First-principles data

Task: estimate the r2SCAN meta-GGA result for L10 CrPt [P4/mmm].
Answer: width of the hyperbolic range of photon energy 0.00 eV, chroma C* 10, lightness L* 80, redness a* -5, yellowness b* -9 and least plasma energy over polarisations 4.79 eV

Task: estimate the r2SCAN meta-GGA result for LaC [I4/mmm].
Answer: width of the hyperbolic range of photon energy 0.43 eV, chroma C* 16, lightness L* 75, redness a* 1, yellowness b* 15.7 and least plasma energy over polarisations 2.94 eV